Formula	Symmetry	Case	Method	Remark	Result
silicon	-	interstitial vanadium atom, charge +1, spin 2, about D2d symmetry, nucleus: Si with 4 Si at 2.35 to 2.36 Å, 5.95 Å from the atom with the most spin, mean of 8 alike	PBEsol on HSE06 geometries	the ground state is unsure; not a gapped ground state in this method	∫(ρ↑ − ρ↓) dV over the atom's Voronoi cell 0.013 electrons
α-quartz silica	P3221, #154	interstitial Li atom, charge 0, spin 1/2, about C1 symmetry, nucleus: Si with 4 O at 1.65 to 1.76 Å, with the most spin	PBEsol on HSE06 geometries	this charge is never the stable one; its structure isn't quite that of the measured centre	∫(ρ↑ − ρ↓) dV over the atom's Voronoi cell 0.464 electrons
zircon-type hafnium silicate	-	N–vacancy complex (N(O)–v(O)), charge +2, spin 1/2, about Cs symmetry, nucleus: O with 1 Si at 1.63 Å and 2 Hf at 2.12 to 2.30 Å, 2.71 Å from the atom with the most spin, mean of 2 alike	r2SCAN on HSE06 geometries	-	∫(ρ↑ − ρ↓) dV over the atom's Voronoi cell 0.034 electrons
monoclinic hafnia	-	O–O complex (O(i)–O(i)), charge -1, spin 1/2, about C1 symmetry, nucleus: Hf with 7 O at 2.05 to 2.25 Å, 3.02 Å from the atom with the most spin	PBEsol on HSE06 geometries	this charge is never the stable one	∫(ρ↑ − ρ↓) dV over the atom's Voronoi cell -0.006 electrons
zinc-blende silicon carbide	-	N–vacancy complex (N(C)–v(C)), 3C polytype, charge 0, spin 1/2, about Cs symmetry, nucleus: Si with 2 C at 2.01 to 2.02 Å and 3 Si at 2.37 to 2.64 Å, 2.63 Å from the atom with the most spin	r2SCAN on HSE06 geometries	-	∫(ρ↑ − ρ↓) dV over the atom's Voronoi cell 0.104 electrons
beta-silicon nitride	P63/m, #176	Fe-on-Si substitution, charge -2, spin 2, about Cs symmetry, nucleus: Si with 4 N at 1.66 to 1.76 Å, 3.14 Å from the atom with the most spin, mean of 2 alike	HSE06	-	∫(ρ↑ − ρ↓) dV over the atom's Voronoi cell 0.011 electrons; N_s↑ − N_s↓ in the atom's PAW sphere 0.002 electrons; net p-electron spin within the atom's projector augmented-wave sphere 0.004 electrons; d contribution to the site's PAW-sphere spin magnetisation 0.004 electrons
rutile tin dioxide	-	Al-on-Sn substitution, charge 0, spin 1/2, about C2v symmetry, nucleus: Sn with 6 O at 2.06 to 2.09 Å, 4.86 Å from the atom with the most spin, mean of 4 alike	r2SCAN on HSE06 geometries	-	∫(ρ↑ − ρ↓) dV over the atom's Voronoi cell 0.000 electrons
Si2N2O	Cmc21	F on O's site next to a vacancy of Si, charge -2, spin 1/2, about C1 symmetry, nucleus: Si with 3 N at 1.63 to 1.79 Å and 1 O at 1.66 Å, 4.46 Å from the atom with the most spin	DD-PBE0 on HSE06 geometries	-	∫(ρ↑ − ρ↓) dV over the atom's Voronoi cell 0.004 electrons
gallium arsenide	-	N–vacancy complex (N(As)–v(As)), charge 0, spin 1/2, about C1 symmetry, nucleus: Ga with 4 As at 2.45 to 2.46 Å, 4.08 Å from the atom with the most spin	PBEsol on HSE06 geometries	this charge is never the stable one	∫(ρ↑ − ρ↓) dV over the atom's Voronoi cell 0.021 electrons
zinc-blende SiGe	F-43m	C on Si's site next to a vacancy of Si, an ordered alloy, charge -1, spin 1/2, about Cs symmetry, nucleus: Ge with 1 C at 2.09 Å and 2 Si at 2.50 to 2.51 Å, 3.53 Å from the atom with the most spin	HSE06	the ground state is unsure; may be spin-contaminated	∫(ρ↑ − ρ↓) dV over the atom's Voronoi cell -0.235 electrons; N_s↑ − N_s↓ in the atom's PAW sphere -0.042 electrons; net p-electron spin within the atom's projector augmented-wave sphere -0.106 electrons; d contribution to the site's PAW-sphere spin magnetisation 0.002 electrons